Simulation summary

According to r²SCAN+rVV10, Al/Al(111), single adatom at an A-type step with alternating Al and In edge atoms (remark: this method missed its lab check on metal adatoms; the added element's arrangement is assumed; one such structure, met by chance) has an adsorption energy from the free atom, once it has entered or rearranged the surface of -3.773 eV.
At the rev-vdW-DF2//r²SCAN+rVV10 level, the reaction H(g) → H(surface) on diamond(111), with one H on each top C atom, after adsorbing 2.3 H per nm² (0.88 nm² supercell) (remark: r2SCAN+rVV10 missed its lab check on metals; a rebuilt layer, which a real surface needn't reach) shows a mean reaction energy (from zero up to this coverage) of -1.32 eV.
At the r2SCAN level, an O atom (bonded to 3 In and 1 Zn; 3.23 Å from the defect) at an O vacancy (charge 0; the missing O was bonded to 1 In and 2 Ga; nearest metals In at 1.6 Å, Ga at 1.8 Å, Ga at 2.1 Å, In at 2.9 Å and In at 3.6 Å) in In-Ga-Zn oxide (amorphous, 2:3:1 metal atomic ratio) (remark: such values missed their lab check; a learned potential made the glass) shows a quadrupole coupling C_Q of ¹⁷O of -1.53 MHz and a field-gradient asymmetry η of 0.72.
According to PBE0-D3(BJ)//ωB97X-D3(BJ), the gas-phase formation of TaBrCl4 and HBr from TaBr2Cl3 and HCl by protonolysis (remark: the same calculation in ωB97M-V missed its lab check on transition metals' reaction enthalpies) has a reaction enthalpy at 298 K of -0.7 kJ/mol.
According to r2SCAN, non-polar orthorhombic (Pbcn) HfO2 with Sc on 9.38% of the cation sites and P on 9.38% of the cation sites (stress-free, one quasi-random Hf26Sc3P3O64 cell) (remark: not checked against measurements) has a calculated band gap (counting any defect levels) of 4.19 eV.
According to RPBE on r²SCAN geometries, an Ga atom dissolved interstitially in amorphous TiSi (largest-void insertion with ionic relaxation, mean of the per-site values) (remark: the same calculation in r2SCAN missed its lab check; a learned potential made the glass; single hops understate the barrier to diffusion) has a barrier of the easiest single hop of 0.90 eV and a solution energy at the easiest hop's saddle (against bulk Ga) of 1.53 eV.
According to r2SCAN, a gallium–boron defect pair (Ga_As–B_Ga) in zinc-blende gallium(III) arsenide (ground-state configuration in each charge state) (remark: the spin is unsure) has a transition level above valence band (+1/0) of 0.04 eV, a pressure coefficient of the transition level's height above the valence band (+1/0) of -10 meV/GPa and a pressure coefficient of the transition level's depth below the conduction band (+1/0) of 121 meV/GPa.
At the harmonic transition-state theory on optB88-vdW//rev-vdW-DF2 level, the reaction SiH2Cl2* → SiHCl2* + H* on Ni-terminated δ-Ni2Si(100) (axes b < a < c) precovered with 5.7 Cl per nm² (1.05 nm² cell) (remark: the same calculation in rev-vdW-DF2 missed its lab check on clean surfaces' barriers; the layer rearranges into a higher form than its reference, and a lower one may exist) shows a log10 of the forward rate constant in s⁻¹ (200 °C) of 9.9, a log10 of the forward rate constant in s⁻¹ (300 °C) of 10.4, a log10 of the forward rate constant in s⁻¹ (400 °C) of 10.9 and a log10 of the backward rate constant in s⁻¹ (300 °C, per site at unit coverages) of 8.7.
At the r2SCAN level, a single F atom in the iridium vacancy (V_Ir), shifted away from the vacancy centre, in iridium (Fm-3m) (periodic simulation cell of 108 sites) (remark: not checked against measurements) shows a site preference energy (by which it's more stable than interstitial F, with any replaced atom going to the bulk) of 2.32 eV.
At the HSE06 level, a zirconium atom occupying an aluminum lattice site (Zr_Al) in ordered In0.25Al0.75As (P-43m) (alloy with ordered site occupancies) (remark: this method missed its lab check on levels) shows a zero phonon line (hole capture at charge 0) of 1.33 eV, a relaxation energy (hole capture at charge 0) of 0.13 eV, an emission peak if radiative (hole capture at charge 0) of 1.20 eV and an emission width at 300 K (hole capture at charge 0) of 0.19 eV.
At the HSEsol level, a gallium–fluorine defect pair (Ga_Sn–F_O) in rutile stannic oxide (P42/mnm) (ground-state configuration in each charge state) (remark: not checked against measurements) shows a lowest principal value of the elastic dipole (positive if it expands the crystal) (charge 0) of -9.8 eV, a middle principal value of the elastic dipole (positive if it expands the crystal) (charge 0) of -7.1 eV and a highest principal value of the elastic dipole (positive if it expands the crystal) (charge 0) of -0.3 eV.
At the r²SCAN molecular dynamics level, the recoil ejection of Mo from the surface of Mo(110) surface with θ_O = 0.5 ML in threefold hollow sites and (2×1) order (Mo launched straight out along the surface normal, 10×Mo-Mo + 2×Mo-O bonds, 1.12 Å under the highest atom, A = 1.12 nm², T = 0 K) (remark: this method missed its lab check on differences between elements' cohesive energies; it probably has to squeeze past another atom; from the kinematics of one elastic head-on hit from behind, so not a sputtering threshold) shows a minimum He ion energy to give the threshold recoil of 75.1 eV, a minimum Ne ion energy to give the threshold recoil of 20.1 eV, a minimum Ar ion energy to give the threshold recoil of 13.9 eV, a minimum Kr ion energy to give the threshold recoil of 11.6 eV, a minimum Xe ion energy to give the threshold recoil of 11.8 eV and a minimum electron energy to give the threshold recoil of 371 keV.
At the r²SCAN-D4/SMD//B3LYP-D4 with no outer waters level, the aqueous conversion of [Ce(C4H4O4)(H2O)8]⁺ (capped square antiprismatic, doublet, ligand bound by 1 carboxyl O) to [Ce(C4H4O4)(H2O)6]⁺ (dodecahedral, doublet, ligand bound by 2 carboxyl O) (balanced by liquid water; ligand, in any protonation state: succinate) (remark: not checked against measurements; Ce's f orbital was held fixed, which can move it by several kJ/mol) shows a standard Gibbs energy change at 25 °C of 5.7 kJ/mol.
According to r²SCAN+rVV10, the reaction N-TiCl3* + N2H4 → N-TiCl2(NHNH2)* + HCl (co-reactant's ligand exchange; following N-H* + TiCl4 → N-TiCl3* + HCl; the grafted Ti is bonded to one N and two NH of the surface) on TiN(111), with a full layer of NH in the places of the next N (0.93 nm² supercell) has a length of the new Ti-N bond in the product of 1.92 Å and a length of the new H-N bond in the product of 1.02 Å.
According to optB86b-vdW on r²SCAN geometries, gold at a substitutional site (Au_Re) in rhenium (P63/mmc) (remark: not checked against measurements) has a solution energy (against bulk Au) of 0.87 eV.
At the r2SCAN level, a copper–zinc defect pair (Cu_i–Zn_Si) in diamond cubic silicon (Fd-3m) (spin state with total moment 1 μB for defect charge 0 and 0 μB for defect charge -1) (remark: other motions may carry the capture; such barriers missed their lab check, and real ones can be far lower) shows a Marcus capture barrier (hole capture at charge -1) of 0.18 eV.
According to r²SCAN+rVV10, one Ar atom in As2Se3 in non-crystalline form (remark: not checked against measurements; a learned potential made the glass) has a solution energy at the lowest site (from the free gas, negative if bound, median over 5 cells) of -0.06 eV and a solution energy at the lowest site with zero-point energy (from the free gas, negative if bound, median over 5 cells) of -0.04 eV.
At the PBEsol on r²SCAN geometries level, Hf migration by the vacancy mechanism in V2N (P-31m) (on V's site, paired with a vacancy of V, rich limits set by the pure elements or spontaneous vacancies, ignoring other compounds) (remark: the same calculation in r2SCAN missed its lab check; diffusion in real samples may be far faster) shows an activation energy of diffusion with equilibrium vacancies (V-rich) of 5.45 eV and an activation energy of diffusion with equilibrium vacancies (N-rich) of 3.77 eV.
According to RPBE on rescaled r²SCAN geometries, the Mn-Mn pair (Mn on Cu's site) in Cu (Fm-3m) (108-site supercell, 4.39 Å apart, on lattice sites 4.37 Å apart, sharing 2 host neighbours, parallel moments) (remark: the same calculation in r2SCAN missed its lab check on indium's pairs in Cu and Ag) has a binding energy (positive if they attract) of 0.036 eV.
At the r2SCAN level, an O atom (bonded to 3 In and 1 Ga; 2.97 Å from the defect) at an O vacancy (charge +2; the missing O was bonded to 2 In and 1 Ga; nearest metals In at 2.3 Å, Ga at 2.3 Å, In at 2.4 Å, Ga at 3.2 Å and In at 3.4 Å) in amorphous indium gallium oxide with an atomic In:Ga ratio of 3:1 (remark: not checked against measurements; a learned potential made the glass; includes a lasting rearrangement of the glass; without the cell's charged background, about 0.2 eV higher per unit of positive charge; with the core hole its sign may differ) shows an initial-state O 1s binding-energy shift (relative to its element's mean in the defect-free film) of 0.48 eV and an initial-state O 1s binding-energy shift (relative to the same atom without the defect) of 0.44 eV.
According to PBEsol on r²SCAN geometries, an antimony atom occupying a silicon lattice site (Sb_Si) in iridium monosilicide (Pnma) (remark: not checked against measurements) has a solution energy (against bulk Sb and bulk Si) of 1.53 eV.
According to r²SCAN+rVV10 with HSE06 band edges, interstitial nickel (Ni_i) in ordered Mg0.5Zn0.5Se (P-4m2) (alloy with ordered site occupancies) (remark: a lower state may be missing; a further charge may be stable) has a highest stable charge of 2 e and a lowest stable charge of 0.00 e.
According to HSE06 ΔSCF, a Si atom (bonded to 2 Si at 2.36 to 2.48 Å and 1 Ge at 2.39 Å; 2.1 Å from the defect's centre; 6.3 Å into the Si0.5Ge0.5 from the interface) at a Si vacancy (charge 0; 7.7 Å into the Si0.5Ge0.5 from the interface) in a stack of fully strained Si0.5Ge0.5 epilayer on (001)-oriented silicon (remark: atoms' shifts narrowly missed their lab check; one small model of the interface; the frozen core made Si's shifts 12% too large in test molecules) has a core-level Si 2p binding-energy shift (relative to the same atom without the defect) of 0.13 eV.
According to LAK on r²SCAN geometries, the O atom (of those within 4 Å) whose 1s level changes most at interstitial H (charge -1) in In-Ga-Zn oxide (amorphous, 1:1:2 metal atomic ratio) (remark: such values missed their lab check; a learned potential made the glass; some sites include a lasting rearrangement of the glass; most sites probably have a lower form) has a size of the quadrupole coupling C_Q of ¹⁷O (mean over 33 sites) of 3.28 MHz, a size of the quadrupole coupling C_Q of ¹⁷O (lowest of 33 sites) of 1.09 MHz, a size of the quadrupole coupling C_Q of ¹⁷O (highest of 33 sites) of 5.21 MHz, a scatter (1σ) of the size of the quadrupole coupling C_Q of ¹⁷O (over 33 sites) of 1.19 MHz, a size of the quadrupole coupling C_Q of ¹⁷O (mean over the 4 sites where it's bonded to 2 In and 1 Ga) of 3.99 MHz and a size of the quadrupole coupling C_Q of ¹⁷O (mean over the 3 sites where it's bonded to 2 In, 1 Ga and 1 Zn) of 2.16 MHz.
According to r2SCAN, V at an W site in a-W36Si14N50 (average over sites) (remark: not checked against measurements; a learned potential made the glass; some hops don't start from their lowest state; some hops differ from the host atom's; sites were chosen for an easy hop of the host's atom) has an activation energy of the vacancy hop relative to W's own (barrier difference less binding) of -0.43 eV.
At the optB88-vdW//rev-vdW-DF2 level, CH3NC(CH2)NCH2(ads) → CH3NC(CH2)N(ads) + CH2(ads) on Al/Cu-terminated θ CuAl2(101) (remark: not checked against measurements) shows a reaction energy (each species adsorbed separately) of -0.32 eV.
At the rev-vdW-DF2 level, the reaction AlH2(Cp)* → AlH2* + (Cp)* on Al/Cu-terminated η2-CuAl(001) (axes b < c < a) (remark: this method puts whole depositions too far uphill) shows a reaction energy (each species adsorbed separately) of -0.14 eV.
At the r2SCAN level, a CuInP2S6-type monolayer of CuGaP2Se6 (relaxed from a polar start, dipole pointing up) (remark: not checked against measurements; another form is lower than the polar one) shows a valence band maximum relative to the vacuum above of -5.607 eV and a conduction band minimum relative to the vacuum above of -4.390 eV.
According to r2SCAN, an O atom (bonded to 1 Ga and 2 Zn; to 2 Ga and 1 Zn without the defect; 1.80 Å from the defect) at an O vacancy with one H 3.8 Å away (charge -1; as H on metal; the missing O was bonded to 2 Ga and 1 Zn; the metals nearest to the vacant site are Zn at 1.7 Å, Ga at 1.8 Å, Zn at 2.1 Å, Zn at 2.4 Å and Zn at 2.8 Å) in amorphous gallium zinc oxide with an atomic Ga:Zn ratio of 1:2 (remark: not checked against measurements; a learned potential made the glass; metals trap two of the electrons, and in HSE06 such forms are almost never as stable as charge +1; without the cell's charged background, about 0.2 eV higher per unit of positive charge; with the core hole its sign may differ) has an initial-state O 1s binding-energy shift (relative to its element's mean in the defect-free film) of -0.50 eV and an initial-state O 1s binding-energy shift (relative to the same atom without the defect) of -0.19 eV.
According to PBEsol on HSE06 geometries, a palladium atom occupying an aluminum lattice site (Pd_Al) in wurtzite aluminum nitride (P63mc) (charge 0, spin 3/2, about C3v symmetry, nucleus: Al with 4 N at 1.88 to 1.89 Å, 3.11 Å from the atom with the most spin, mean of 3 alike) has a quadrupole coupling eQVzz/h of ²⁷Al of 2.20 MHz and a net spin on the atom (in its Voronoi cell) of 0.009 electrons.
At the r²SCAN on r²SCAN+rVV10 geometries level, intact adsorbed Cl2 on hydroxylated monoclinic ZrO2(-111) surface (4.5 bridging OH/nm²) (at a coverage of 0.75/nm²) (remark: at best metastable, as a reacted form is lower; a bond of the surface opens) shows a shift of the vacuum level by the adsorbate (relative to the adsorbate-free surface) of 0.27 eV.
At the r2SCAN level, an unsupported (111) film with a thickness of 3.03 nm, made of Al1 Os1 (Pm-3m) (35 atomic layers thick, Al-terminated top and bottom, current in the [10-1] direction at 300 K, site-projected within atomic spheres) shows a share of the ballistic conductance (layer 7 from the top, Al) of 0.1 %, a share of the ballistic conductance (layer 8 from the top, Os) of 5.3 %, a share of the ballistic conductance (layer 9 from the top, Al) of 0.1 %, a share of the ballistic conductance (layer 10 from the top, Os) of 5.4 %, a share of the ballistic conductance (layer 11 from the top, Al) of 0.2 % and a share of the ballistic conductance (layer 12 from the top, Os) of 5.9 %.